Relaxed structures from a DFT study of these cases:
- Si3H8 adsorbed on amorphous HfO2 with 6.7 OH per nm²
- the reaction O-H* + Si3H8 → O-SiH(SiH3)2* + H2 on amorphous HfO2 with 6.7 OH per nm²
- the reaction Si3H8 → SiH2(SiH3)* + SiH3* on amorphous HfO2 with 6.7 OH per nm²
- the reaction O-H* + Si3H8 → O-SiH2(SiH3)* + SiH4 on amorphous HfO2 with 6.7 OH per nm²
- the reaction Si3H8 → SiH(SiH3)2* + H* on amorphous HfO2 with 6.7 OH per nm²

They can include metastable forms and reference structures, such as a clean host or a free molecule. Learned potentials proposed many of the starting structures, and made any amorphous part.

A slab (H22Hf28O63Si3), relaxed in r2SCAN+rVV10 with the first 49 atoms held:
116
Lattice="11.0452 0 0 -0.3012 10.8186 0 0 0 35" pbc="T T F"
H 3.936 6.808 6
O 4.146 7.474 6.655
H 0.503 1.544 7.021
H 2.618 3.776 7.006
O 1.034 0.885 7.479
O 1.971 3.436 7.627
H 6.892 8.544 7.691
O 1.544 9.102 7.87
O 9.528 8.735 8.066
Hf 3.057 7.979 8.209
H 4.377 10.627 8.22
O 2.018 6.307 8.3
O 4.565 9.685 8.312
O 6.901 8.256 8.61
Hf -0.088 9.996 8.558
O 10.165 4.413 8.75
Hf 2.333 1.742 8.914
O 4.261 1.958 8.916
Hf 1.026 4.792 8.981
H 6.879 6.044 8.958
O 9.872 0.572 9.287
O 6.962 5.309 9.578
O 7.57 2.533 9.751
Hf 8.725 8.243 9.782
O 1.72 0.124 9.932
Hf 5.617 9.168 10.042
O 1.548 3.061 10.13
Hf 8.717 4.309 10.109
O 3.958 7.954 10.117
Hf 5.618 2.347 10.356
O 9.403 6.454 10.39
O 10.53 9.066 10.431
O 5.564 0.263 10.567
Hf 8.797 1.012 10.78
O 7.66 9.826 10.836
O 0.983 5.385 10.872
O 5.046 4.194 10.951
O 6.887 7.56 10.973
O 9.74 2.813 11.216
Hf 6.206 5.764 11.69
O 1.466 8.172 11.661
Hf 0.732 10.249 11.7
Hf -0.152 6.857 11.828
Hf 0.517 3.438 11.92
O 7.726 4.499 11.956
O 4.279 2.08 12.061
O 6.846 1.814 12.203
Hf 3.387 7.977 12.179
O 5.192 9.052 12.168
O 9.961 0.16 12.257
O 0.985 1.474 12.336
O 4.176 6.114 12.33
O 2.797 10.173 12.548
Hf 5.158 0.3 12.636
O 10.291 5.043 12.587
Hf 7.383 8.7 12.75
Hf 4.026 4.005 12.76
O 9.405 8.092 12.793
O 2.094 3.87 13.158
O 6.737 6.884 13.471
O 6.687 10.459 13.502
Hf 7.478 3.122 13.612
O 5.769 4.238 13.612
O 0.448 9.903 13.729
O 0.389 6.869 13.918
Hf 10.786 1.062 13.98
O 8.856 1.718 14.243
O -0.068 3.158 14.187
O 3.015 8.108 14.244
O 4.414 0.169 14.525
Hf 10.221 5.151 14.572
O 8.281 4.688 14.807
Hf 10.155 8.592 14.753
O 7.944 8.763 14.842
Hf 2.244 10.083 14.758
H 5.79 4.863 14.924
O 3.197 5.196 15.019
O 1.562 1.228 15.074
O 6.563 1.865 15.108
Hf 7.915 0.132 15.162
Hf 1.859 3.325 15.159
O 3.895 2.856 15.324
Hf 7.415 6.69 15.382
Hf 1.928 6.799 15.376
O 9.635 10.52 15.397
O 9.457 6.832 15.618
O 0.739 5.043 15.816
O 5.874 5.306 15.844
O 0.988 8.616 15.863
Hf 4.926 1.313 16.095
H 10.297 2.732 16.516
O 6.191 10.643 16.677
O 3.104 10.671 16.708
Hf 4.184 4.662 16.805
O 6.62 7.653 16.949
H 6.099 9.705 16.937
O 2.951 6.447 17.173
H 8.44 1.396 17.256
O 2.335 3.587 17.253
H 6.044 7.142 17.539
H 2.497 10.715 17.452
O 5.054 2.796 17.62
H 1.673 4.182 17.626
Si 9.585 2.235 17.719
H 8.073 5.042 17.831
H 3.159 6.909 17.988
H 0.33 10.713 18.093
H 5.446 2.81 18.495
O 4.908 5.52 18.493
Si 8.648 4.083 18.809
Si 0.006 0.917 18.972
H 5.643 5.172 19.001
H 1.062 1.775 19.568
H 9.654 4.785 19.645
H 7.54 3.635 19.702
H 10.314 0.235 20.066

A slab (H22Hf28O63Si3), relaxed in r2SCAN+rVV10 with the first 49 atoms held:
116
Lattice="11.0452 0 0 -0.3012 10.8186 0 0 0 35" pbc="T T F"
H 3.936 6.808 6
O 4.146 7.474 6.655
H 0.503 1.544 7.021
H 2.618 3.776 7.006
O 1.034 0.885 7.479
O 1.971 3.436 7.627
H 6.892 8.544 7.691
O 1.544 9.102 7.87
O 9.528 8.735 8.066
Hf 3.057 7.979 8.209
H 4.377 10.627 8.22
O 2.018 6.307 8.3
O 4.565 9.685 8.312
O 6.901 8.256 8.61
Hf -0.088 9.996 8.558
O 10.165 4.413 8.75
Hf 2.333 1.742 8.914
O 4.261 1.958 8.916
Hf 1.026 4.792 8.981
H 6.879 6.044 8.958
O 9.872 0.572 9.287
O 6.962 5.309 9.578
O 7.57 2.533 9.751
Hf 8.725 8.243 9.782
O 1.72 0.124 9.932
Hf 5.617 9.168 10.042
O 1.548 3.061 10.13
Hf 8.717 4.309 10.109
O 3.958 7.954 10.117
Hf 5.618 2.347 10.356
O 9.403 6.454 10.39
O 10.53 9.066 10.431
O 5.564 0.263 10.567
Hf 8.797 1.012 10.78
O 7.66 9.826 10.836
O 0.983 5.385 10.872
O 5.046 4.194 10.951
O 6.887 7.56 10.973
O 9.74 2.813 11.216
Hf 6.206 5.764 11.69
O 1.466 8.172 11.661
Hf 0.732 10.249 11.7
Hf -0.152 6.857 11.828
Hf 0.517 3.438 11.92
O 7.726 4.499 11.956
O 4.279 2.08 12.061
O 6.846 1.814 12.203
Hf 3.387 7.977 12.179
O 5.192 9.052 12.168
O 9.961 0.16 12.257
O 0.985 1.474 12.336
O 4.176 6.114 12.329
O 2.797 10.172 12.549
Hf 5.157 0.3 12.636
O 10.291 5.043 12.587
Hf 7.382 8.7 12.75
Hf 4.027 4.005 12.762
O 9.405 8.092 12.793
O 2.094 3.871 13.158
O 6.737 6.884 13.471
O 6.687 10.459 13.503
Hf 7.479 3.122 13.611
O 5.77 4.239 13.612
O 0.448 9.903 13.729
O 0.389 6.869 13.919
Hf 10.786 1.062 13.98
O 8.856 1.718 14.243
O -0.068 3.158 14.186
O 3.016 8.108 14.245
O 4.414 0.17 14.525
Hf 10.221 5.151 14.572
O 8.282 4.688 14.806
Hf 10.155 8.592 14.753
O 7.944 8.763 14.841
Hf 2.244 10.083 14.757
H 5.792 4.862 14.925
O 3.197 5.196 15.018
O 1.563 1.228 15.073
O 6.565 1.866 15.109
Hf 7.915 0.133 15.162
Hf 1.86 3.324 15.157
O 3.897 2.857 15.319
Hf 7.414 6.691 15.381
Hf 1.927 6.799 15.376
O 9.635 10.519 15.396
O 9.456 6.833 15.619
O 0.739 5.042 15.816
O 5.875 5.304 15.845
O 0.988 8.616 15.863
Hf 4.927 1.314 16.094
H 10.311 2.709 16.516
O 6.188 10.642 16.673
O 3.105 10.67 16.707
Hf 4.183 4.661 16.804
O 6.61 7.658 16.942
H 6.093 9.703 16.931
O 2.95 6.445 17.174
H 8.456 1.38 17.27
O 2.335 3.586 17.251
H 6.032 7.149 17.53
H 2.5 10.71 17.453
O 5.049 2.795 17.621
H 1.672 4.18 17.623
Si 9.606 2.219 17.725
H 8.061 5.005 17.819
H 3.159 6.908 17.989
H 0.304 10.661 18.088
H 5.414 2.804 18.507
O 4.908 5.518 18.492
Si 8.673 4.076 18.804
Si 0.038 0.899 18.966
H 5.658 5.179 18.984
H 1.136 1.743 19.501
H 9.689 4.809 19.6
H 7.593 3.631 19.733
H 10.373 0.26 20.104

A slab (H22Hf28O63Si3), relaxed in r2SCAN+rVV10 with the first 49 atoms held:
116
Lattice="11.0452 0 0 -0.3012 10.8186 0 0 0 35" pbc="T T F"
H 3.936 6.808 6
O 4.146 7.474 6.655
H 0.503 1.544 7.021
H 2.618 3.776 7.006
O 1.034 0.885 7.479
O 1.971 3.436 7.627
H 6.892 8.544 7.691
O 1.544 9.102 7.87
O 9.528 8.735 8.066
Hf 3.057 7.979 8.209
H 4.377 10.627 8.22
O 2.018 6.307 8.3
O 4.565 9.685 8.312
O 6.901 8.256 8.61
Hf -0.088 9.996 8.558
O 10.165 4.413 8.75
Hf 2.333 1.742 8.914
O 4.261 1.958 8.916
Hf 1.026 4.792 8.981
H 6.879 6.044 8.958
O 9.872 0.572 9.287
O 6.962 5.309 9.578
O 7.57 2.533 9.751
Hf 8.725 8.243 9.782
O 1.72 0.124 9.932
Hf 5.617 9.168 10.042
O 1.548 3.061 10.13
Hf 8.717 4.309 10.109
O 3.958 7.954 10.117
Hf 5.618 2.347 10.356
O 9.403 6.454 10.39
O 10.53 9.066 10.431
O 5.564 0.263 10.567
Hf 8.797 1.012 10.78
O 7.66 9.826 10.836
O 0.983 5.385 10.872
O 5.046 4.194 10.951
O 6.887 7.56 10.973
O 9.74 2.813 11.216
Hf 6.206 5.764 11.69
O 1.466 8.172 11.661
Hf 0.732 10.249 11.7
Hf -0.152 6.857 11.828
Hf 0.517 3.438 11.92
O 7.726 4.499 11.956
O 4.279 2.08 12.061
O 6.846 1.814 12.203
Hf 3.387 7.977 12.179
O 5.192 9.052 12.168
O 9.977 0.156 12.246
O 0.987 1.482 12.339
O 4.173 6.113 12.328
Hf 5.16 0.301 12.637
O 10.299 5.037 12.597
O 2.798 10.176 12.552
Hf 7.383 8.698 12.749
Hf 4.024 4.004 12.765
O 9.407 8.091 12.793
O 2.086 3.873 13.167
O 6.739 6.886 13.472
O 6.689 10.456 13.497
Hf 7.481 3.128 13.602
O 5.771 4.247 13.605
O 0.453 9.903 13.729
O 0.393 6.87 13.921
Hf 10.795 1.063 13.981
O 8.857 1.709 14.195
O -0.074 3.152 14.239
O 3.018 8.108 14.244
O 4.432 0.153 14.532
Hf 10.228 5.151 14.584
O 8.287 4.689 14.813
Hf 10.16 8.595 14.752
O 7.949 8.769 14.842
Hf 2.251 10.086 14.759
H 5.8 4.869 14.92
O 3.201 5.199 15.02
Hf 7.924 0.142 15.148
O 1.578 1.224 15.069
O 6.559 1.867 15.078
Hf 1.862 3.326 15.169
O 3.901 2.858 15.308
Hf 7.423 6.695 15.383
Hf 1.931 6.802 15.378
O 9.639 10.528 15.393
O 9.463 6.838 15.62
O 0.744 5.047 15.831
O 5.885 5.31 15.841
O 0.992 8.621 15.863
Hf 4.932 1.326 16.085
H 8.476 1.947 16.69
O 3.116 10.682 16.71
O 6.237 10.691 16.708
Hf 4.195 4.675 16.805
O 6.644 7.647 16.962
H 6.135 9.757 16.976
O 2.961 6.458 17.172
H 10.783 2.119 17.342
O 2.361 3.588 17.255
H 6.061 7.138 17.548
H 2.514 10.737 17.457
O 5.078 2.811 17.605
H 1.691 4.165 17.641
Si 9.391 2.026 17.863
H 8.786 5.167 17.923
H 3.173 6.922 17.986
H 5.551 2.84 18.438
H 8.839 9.711 18.359
O 4.922 5.542 18.485
Si 8.754 4.032 18.882
H 5.65 5.189 19.001
Si 9.065 0.124 19.184
H 7.357 3.883 19.386
H 7.73 0.211 19.829
H 9.61 4.358 20.051
H 10.104 0.078 20.246

A slab (H22Hf28O63Si3), relaxed in r2SCAN+rVV10 with the first 49 atoms held:
116
Lattice="11.0452 0 0 -0.3012 10.8186 0 0 0 35" pbc="T T F"
H 3.936 6.808 6
O 4.146 7.474 6.655
H 0.503 1.544 7.021
H 2.618 3.776 7.006
O 1.034 0.885 7.479
O 1.971 3.436 7.627
H 6.892 8.544 7.691
O 1.544 9.102 7.87
O 9.528 8.735 8.066
Hf 3.057 7.979 8.209
H 4.377 10.627 8.22
O 2.018 6.307 8.3
O 4.565 9.685 8.312
O 6.901 8.256 8.61
Hf -0.088 9.996 8.558
O 10.165 4.413 8.75
Hf 2.333 1.742 8.914
O 4.261 1.958 8.916
Hf 1.026 4.792 8.981
H 6.879 6.044 8.958
O 9.872 0.572 9.287
O 6.962 5.309 9.578
O 7.57 2.533 9.751
Hf 8.725 8.243 9.782
O 1.72 0.124 9.932
Hf 5.617 9.168 10.042
O 1.548 3.061 10.13
Hf 8.717 4.309 10.109
O 3.958 7.954 10.117
Hf 5.618 2.347 10.356
O 9.403 6.454 10.39
O 10.53 9.066 10.431
O 5.564 0.263 10.567
Hf 8.797 1.012 10.78
O 7.66 9.826 10.836
O 0.983 5.385 10.872
O 5.046 4.194 10.951
O 6.887 7.56 10.973
O 9.74 2.813 11.216
Hf 6.206 5.764 11.69
O 1.466 8.172 11.661
Hf 0.732 10.249 11.7
Hf -0.152 6.857 11.828
Hf 0.517 3.438 11.92
O 7.726 4.499 11.956
O 4.279 2.08 12.061
O 6.846 1.814 12.203
Hf 3.387 7.977 12.179
O 5.192 9.052 12.168
O 9.955 0.163 12.262
O 0.981 1.474 12.334
O 4.175 6.114 12.33
O 2.796 10.174 12.549
Hf 5.159 0.301 12.636
O 10.29 5.041 12.585
Hf 7.384 8.7 12.749
Hf 4.025 4.002 12.762
O 9.406 8.093 12.792
O 2.092 3.871 13.16
O 6.74 6.884 13.471
O 6.69 10.46 13.5
Hf 7.478 3.124 13.61
O 5.771 4.244 13.606
O 0.447 9.904 13.728
O 0.39 6.867 13.918
Hf 10.785 1.064 13.984
O -0.069 3.16 14.195
O 3.011 8.108 14.245
O 8.858 1.726 14.258
O 4.419 0.16 14.526
Hf 10.222 5.151 14.569
O 8.284 4.686 14.808
Hf 10.153 8.596 14.752
O 7.943 8.764 14.841
Hf 2.244 10.085 14.756
H 5.782 4.879 14.906
O 3.185 5.2 15.02
O 1.569 1.228 15.064
O 6.558 1.866 15.096
Hf 7.913 0.135 15.16
Hf 1.856 3.327 15.163
O 3.899 2.863 15.301
Hf 7.414 6.696 15.384
Hf 1.923 6.802 15.379
O 9.631 10.52 15.395
O 9.456 6.834 15.614
O 0.728 5.043 15.83
O 5.862 5.323 15.827
O 0.984 8.62 15.863
Hf 4.923 1.323 16.086
H 10.491 2.559 16.674
O 3.101 10.683 16.707
O 6.198 10.661 16.682
Hf 4.185 4.672 16.8
O 6.617 7.668 16.946
H 6.103 9.724 16.946
O 2.358 3.576 17.247
O 2.957 6.454 17.173
H 8.39 1.564 17.329
H 2.492 10.741 17.448
H 6.037 7.159 17.533
O 5.067 2.808 17.606
H 7.849 5.112 17.582
H 1.696 4.138 17.668
Si 9.53 2.407 17.79
H 3.161 6.913 17.991
H 10.8 6.951 18.049
H 5.438 2.816 18.489
O 4.917 5.528 18.487
Si 8.785 4.491 18.554
H 10.208 1.695 18.902
H 5.665 5.19 18.983
Si 10.584 5.909 19.076
H 0.773 5.087 19.214
H 7.984 4.242 19.791
H 10.337 6.548 20.395

A slab (H22Hf28O63Si3), relaxed in r2SCAN+rVV10 with the first 49 atoms held:
116
Lattice="11.0452 0 0 -0.3012 10.8186 0 0 0 35" pbc="T T F"
H 3.936 6.808 6
O 4.146 7.474 6.655
H 0.503 1.544 7.021
H 2.618 3.776 7.006
O 1.034 0.885 7.479
O 1.971 3.436 7.627
H 6.892 8.544 7.691
O 1.544 9.102 7.87
O 9.528 8.735 8.066
Hf 3.057 7.979 8.209
H 4.377 10.627 8.22
O 2.018 6.307 8.3
O 4.565 9.685 8.312
O 6.901 8.256 8.61
Hf -0.088 9.996 8.558
O 10.165 4.413 8.75
Hf 2.333 1.742 8.914
O 4.261 1.958 8.916
Hf 1.026 4.792 8.981
H 6.879 6.044 8.958
O 9.872 0.572 9.287
O 6.962 5.309 9.578
O 7.57 2.533 9.751
Hf 8.725 8.243 9.782
O 1.72 0.124 9.932
Hf 5.617 9.168 10.042
O 1.548 3.061 10.13
Hf 8.717 4.309 10.109
O 3.958 7.954 10.117
Hf 5.618 2.347 10.356
O 9.403 6.454 10.39
O 10.53 9.066 10.431
O 5.564 0.263 10.567
Hf 8.797 1.012 10.78
O 7.66 9.826 10.836
O 0.983 5.385 10.872
O 5.046 4.194 10.951
O 6.887 7.56 10.973
O 9.74 2.813 11.216
Hf 6.206 5.764 11.69
O 1.466 8.172 11.661
Hf 0.732 10.249 11.7
Hf -0.152 6.857 11.828
Hf 0.517 3.438 11.92
O 7.726 4.499 11.956
O 4.279 2.08 12.061
O 6.846 1.814 12.203
Hf 3.387 7.977 12.179
O 5.192 9.052 12.168
O 9.956 0.162 12.261
O 0.977 1.478 12.337
O 4.172 6.112 12.328
O 2.792 10.173 12.545
Hf 5.161 0.302 12.636
O 10.299 5.037 12.596
Hf 7.384 8.703 12.746
Hf 4.023 4.004 12.767
O 9.407 8.09 12.793
O 2.086 3.868 13.171
O 6.737 6.888 13.467
O 6.69 10.46 13.498
Hf 7.481 3.121 13.611
O 5.772 4.241 13.606
O 0.446 9.903 13.726
O 0.396 6.866 13.919
Hf 10.785 1.063 13.988
O -0.073 3.154 14.237
O 3.019 8.109 14.242
O 8.854 1.718 14.251
O 4.411 0.162 14.519
Hf 10.229 5.148 14.581
O 8.287 4.696 14.798
Hf 10.159 8.595 14.753
O 7.947 8.767 14.84
Hf 2.243 10.085 14.751
H 5.812 4.865 14.906
O 3.207 5.203 15.013
O 1.581 1.225 15.054
O 6.551 1.857 15.089
Hf 7.911 0.129 15.164
Hf 1.865 3.327 15.172
O 3.9 2.86 15.303
Hf 7.426 6.698 15.373
Hf 1.936 6.803 15.373
O 9.636 10.521 15.399
O 9.465 6.838 15.618
O 0.747 5.047 15.833
O 5.899 5.308 15.828
O 0.99 8.618 15.861
Hf 4.919 1.313 16.082
O 6.147 10.611 16.648
O 3.096 10.674 16.705
Hf 4.215 4.68 16.794
O 6.627 7.65 16.946
H 6.048 9.669 16.889
H 8.316 1.59 16.986
H 0.304 2.012 17.16
O 2.981 6.465 17.164
O 2.391 3.631 17.263
H 6.047 7.137 17.53
H 2.493 10.711 17.452
O 5.072 2.802 17.601
H 1.745 4.252 17.621
H 9.171 4.895 17.702
H 3.187 6.934 17.976
Si 8.761 1.104 18.33
H 8.599 10.448 18.306
Si 10.752 2.286 18.492
H 5.474 2.801 18.471
O 4.949 5.542 18.477
H 0.257 5.471 18.727
Si 10.152 4.533 18.758
H 5.698 5.208 18.974
H 7.69 1.499 19.283
H 0.639 1.825 19.553
H 9.478 4.659 20.079

A slab (H22Hf28O63Si3), relaxed in r2SCAN+rVV10 with the first 49 atoms held:
116
Lattice="11.0452 0 0 -0.3012 10.8186 0 0 0 35" pbc="T T F"
H 3.936 6.808 6
O 4.146 7.474 6.655
H 0.503 1.544 7.021
H 2.618 3.776 7.006
O 1.034 0.885 7.479
O 1.971 3.436 7.627
H 6.892 8.544 7.691
O 1.544 9.102 7.87
O 9.528 8.735 8.066
Hf 3.057 7.979 8.209
H 4.377 10.627 8.22
O 2.018 6.307 8.3
O 4.565 9.685 8.312
O 6.901 8.256 8.61
Hf -0.088 9.996 8.558
O 10.165 4.413 8.75
Hf 2.333 1.742 8.914
O 4.261 1.958 8.916
Hf 1.026 4.792 8.981
H 6.879 6.044 8.958
O 9.872 0.572 9.287
O 6.962 5.309 9.578
O 7.57 2.533 9.751
Hf 8.725 8.243 9.782
O 1.72 0.124 9.932
Hf 5.617 9.168 10.042
O 1.548 3.061 10.13
Hf 8.717 4.309 10.109
O 3.958 7.954 10.117
Hf 5.618 2.347 10.356
O 9.403 6.454 10.39
O 10.53 9.066 10.431
O 5.564 0.263 10.567
Hf 8.797 1.012 10.78
O 7.66 9.826 10.836
O 0.983 5.385 10.872
O 5.046 4.194 10.951
O 6.887 7.56 10.973
O 9.74 2.813 11.216
Hf 6.206 5.764 11.69
O 1.466 8.172 11.661
Hf 0.732 10.249 11.7
Hf -0.152 6.857 11.828
Hf 0.517 3.438 11.92
O 7.726 4.499 11.956
O 4.279 2.08 12.061
O 6.846 1.814 12.203
Hf 3.387 7.977 12.179
O 5.192 9.052 12.168
O 9.961 0.16 12.257
O 0.985 1.474 12.335
O 4.175 6.114 12.33
O 2.797 10.172 12.549
Hf 5.157 0.3 12.636
O 10.291 5.043 12.587
Hf 7.382 8.7 12.75
Hf 4.027 4.005 12.762
O 9.405 8.092 12.793
O 2.094 3.871 13.158
O 6.737 6.885 13.471
O 6.687 10.459 13.503
Hf 7.479 3.122 13.611
O 5.771 4.24 13.61
O 0.448 9.903 13.729
O 0.389 6.869 13.919
Hf 10.786 1.062 13.98
O 8.856 1.717 14.242
O -0.068 3.158 14.185
O 3.015 8.108 14.245
O 4.415 0.167 14.526
Hf 10.221 5.151 14.571
O 8.282 4.688 14.807
Hf 10.154 8.592 14.752
O 7.944 8.763 14.842
Hf 2.244 10.082 14.758
H 5.792 4.863 14.923
O 3.197 5.197 15.017
O 1.562 1.228 15.074
O 6.564 1.866 15.107
Hf 7.915 0.134 15.162
Hf 1.86 3.324 15.158
O 3.897 2.857 15.316
Hf 7.415 6.691 15.381
Hf 1.928 6.798 15.376
O 9.635 10.519 15.396
O 9.457 6.833 15.618
O 0.739 5.042 15.816
O 5.875 5.306 15.842
O 0.989 8.616 15.863
Hf 4.926 1.314 16.092
H 10.312 2.701 16.52
O 6.187 10.643 16.674
O 3.103 10.672 16.707
Hf 4.186 4.663 16.803
O 6.614 7.656 16.945
H 6.092 9.704 16.931
O 2.951 6.446 17.173
H 8.442 1.387 17.264
O 2.338 3.588 17.251
H 6.038 7.145 17.535
H 2.498 10.711 17.454
O 5.053 2.797 17.618
H 1.675 4.18 17.624
Si 9.603 2.207 17.725
H 8.045 4.984 17.853
H 3.16 6.91 17.988
H 0.263 10.61 18.07
H 5.42 2.808 18.504
O 4.911 5.519 18.491
Si 8.685 4.061 18.825
Si 0.022 0.859 18.951
H 5.661 5.18 18.984
H 1.14 1.69 19.47
H 9.714 4.802 19.596
H 7.629 3.61 19.777
H 10.362 0.235 20.1

A slab (H22Hf28O63Si3), relaxed in r2SCAN+rVV10 with the first 49 atoms held:
116
Lattice="11.0452 0 0 -0.3012 10.8186 0 0 0 35" pbc="T T F"
H 3.936 6.808 6
O 4.146 7.474 6.655
H 0.503 1.544 7.021
H 2.618 3.776 7.006
O 1.034 0.885 7.479
O 1.971 3.436 7.627
H 6.892 8.544 7.691
O 1.544 9.102 7.87
O 9.528 8.735 8.066
Hf 3.057 7.979 8.209
H 4.377 10.627 8.22
O 2.018 6.307 8.3
O 4.565 9.685 8.312
O 6.901 8.256 8.61
Hf -0.088 9.996 8.558
O 10.165 4.413 8.75
Hf 2.333 1.742 8.914
O 4.261 1.958 8.916
Hf 1.026 4.792 8.981
H 6.879 6.044 8.958
O 9.872 0.572 9.287
O 6.962 5.309 9.578
O 7.57 2.533 9.751
Hf 8.725 8.243 9.782
O 1.72 0.124 9.932
Hf 5.617 9.168 10.042
O 1.548 3.061 10.13
Hf 8.717 4.309 10.109
O 3.958 7.954 10.117
Hf 5.618 2.347 10.356
O 9.403 6.454 10.39
O 10.53 9.066 10.431
O 5.564 0.263 10.567
Hf 8.797 1.012 10.78
O 7.66 9.826 10.836
O 0.983 5.385 10.872
O 5.046 4.194 10.951
O 6.887 7.56 10.973
O 9.74 2.813 11.216
Hf 6.206 5.764 11.69
O 1.466 8.172 11.661
Hf 0.732 10.249 11.7
Hf -0.152 6.857 11.828
Hf 0.517 3.438 11.92
O 7.726 4.499 11.956
O 4.279 2.08 12.061
O 6.846 1.814 12.203
Hf 3.387 7.977 12.179
O 5.192 9.052 12.168
O 9.991 0.166 12.226
O 1.006 1.489 12.346
O 4.182 6.127 12.341
O 10.286 5.05 12.596
O 2.785 10.176 12.561
Hf 5.211 0.302 12.65
Hf 4.032 3.965 12.802
O 9.398 8.112 12.833
Hf 7.374 8.725 12.785
O 2.071 3.991 13.149
O 6.784 6.878 13.458
Hf 7.482 3.14 13.574
O 5.802 4.33 13.589
O 6.702 10.458 13.58
O 0.444 9.898 13.728
O 0.403 6.858 13.921
Hf 10.768 1.055 13.964
O 8.841 1.726 14.192
O -0.071 3.151 14.159
O 3.01 8.116 14.257
O 4.441 0.099 14.524
Hf 10.266 5.128 14.583
Hf 2.244 10.083 14.74
O 8.295 4.726 14.776
H 5.765 4.975 14.826
Hf 10.151 8.596 14.766
O 3.864 2.869 14.904
O 6.494 1.919 14.995
O 7.9 8.686 14.967
O 1.534 1.235 15.067
Hf 1.846 3.305 15.094
O 3.249 5.284 15.057
Hf 7.927 0.266 15.304
Hf 7.508 6.627 15.32
O 9.606 10.503 15.331
Hf 1.907 6.821 15.378
O 9.522 6.806 15.636
O 0.8 5.009 15.806
O 5.861 5.426 15.772
Hf 4.819 1.456 15.948
O 0.986 8.629 15.868
O 3.332 0.026 16.696
H 10.045 2.864 16.828
Hf 4.201 4.828 16.779
O 6.019 10.816 16.756
O 2.572 3.447 17.139
O 2.902 6.47 17.233
H 2.635 0.252 17.319
O 6.937 7.154 17.337
Si 8.915 2.03 17.413
O 5.204 3.004 17.406
H 6.159 3.092 17.573
H 1.866 3.769 17.712
H 7.979 3.158 17.845
H 7.213 7.938 17.829
H 6.191 6.615 17.851
H 3.035 7.003 18.024
O 5.153 5.757 18.399
Si 6.245 10.499 18.351
H 7.389 9.539 18.509
H 3.639 8.58 18.614
H 9.513 1.664 18.746
H 5.602 5.167 19.012
H 6.925 0.888 19.131
Si 4.324 9.641 19.387
H 3.35 10.731 19.653
H 4.73 9.068 20.7

A slab (H22Hf28O63Si3), relaxed in r2SCAN+rVV10 with the first 49 atoms held:
116
Lattice="11.0452 0 0 -0.3012 10.8186 0 0 0 35" pbc="T T F"
H 3.936 6.808 6
O 4.146 7.474 6.655
H 0.503 1.544 7.021
H 2.618 3.776 7.006
O 1.034 0.885 7.479
O 1.971 3.436 7.627
H 6.892 8.544 7.691
O 1.544 9.102 7.87
O 9.528 8.735 8.066
Hf 3.057 7.979 8.209
H 4.377 10.627 8.22
O 2.018 6.307 8.3
O 4.565 9.685 8.312
O 6.901 8.256 8.61
Hf -0.088 9.996 8.558
O 10.165 4.413 8.75
Hf 2.333 1.742 8.914
O 4.261 1.958 8.916
Hf 1.026 4.792 8.981
H 6.879 6.044 8.958
O 9.872 0.572 9.287
O 6.962 5.309 9.578
O 7.57 2.533 9.751
Hf 8.725 8.243 9.782
O 1.72 0.124 9.932
Hf 5.617 9.168 10.042
O 1.548 3.061 10.13
Hf 8.717 4.309 10.109
O 3.958 7.954 10.117
Hf 5.618 2.347 10.356
O 9.403 6.454 10.39
O 10.53 9.066 10.431
O 5.564 0.263 10.567
Hf 8.797 1.012 10.78
O 7.66 9.826 10.836
O 0.983 5.385 10.872
O 5.046 4.194 10.951
O 6.887 7.56 10.973
O 9.74 2.813 11.216
Hf 6.206 5.764 11.69
O 1.466 8.172 11.661
Hf 0.732 10.249 11.7
Hf -0.152 6.857 11.828
Hf 0.517 3.438 11.92
O 7.726 4.499 11.956
O 4.279 2.08 12.061
O 6.846 1.814 12.203
Hf 3.387 7.977 12.179
O 5.192 9.052 12.168
O 9.971 0.174 12.255
O 0.991 1.485 12.343
O 4.17 6.118 12.33
Hf 5.166 0.3 12.634
O 10.297 5.042 12.588
O 2.8 10.186 12.557
Hf 4.019 3.994 12.756
O 9.404 8.115 12.81
Hf 7.374 8.654 12.775
O 2.08 3.9 13.161
O 6.789 6.836 13.465
O 6.697 10.441 13.506
Hf 7.477 3.143 13.597
O 5.768 4.261 13.583
O 0.454 9.921 13.731
O 0.407 6.872 13.901
Hf 10.783 1.071 13.983
O -0.079 3.158 14.216
O 8.849 1.73 14.259
O 3.014 8.13 14.252
O 4.439 0.182 14.532
Hf 10.237 5.156 14.572
O 8.285 4.725 14.753
H 5.692 5.047 14.785
Hf 10.154 8.621 14.754
Hf 2.255 10.11 14.755
O 7.9 8.728 14.923
O 3.173 5.249 15.017
O 1.563 1.241 15.076
O 6.553 1.889 15.072
Hf 7.893 0.149 15.152
O 3.891 2.91 15.216
Hf 1.849 3.344 15.153
Hf 1.897 6.833 15.371
O 9.605 10.53 15.38
Hf 7.497 6.623 15.456
O 9.53 6.856 15.593
O 5.763 5.485 15.71
O 0.748 5.043 15.819
O 0.984 8.653 15.86
Hf 4.904 1.411 16.062
O 6.516 -0.001 16.745
O 3.129 10.735 16.71
Hf 4.177 4.77 16.756
H 5.998 9.944 17.096
O 2.41 3.59 17.23
H 7.914 5.703 17.153
O 2.91 6.488 17.189
O 6.522 7.683 17.203
O 5.134 2.963 17.534
H 2.526 10.799 17.457
H 5.87 6.983 17.581
H 1.723 4.103 17.671
H 8.588 8.967 17.871
H 3.072 6.972 18.002
H 5.875 3.039 18.141
H 9.918 5.476 18.229
O 5.085 5.797 18.312
Si 7.654 7.966 18.469
H 5.819 5.377 18.775
Si 8.699 5.926 18.954
H 7.7 4.852 19.274
H 5.457 9.951 19.658
Si 6.458 8.993 20.208
H 9.254 6.182 20.348
H 5.731 7.98 21.013
H 7.387 9.738 21.095
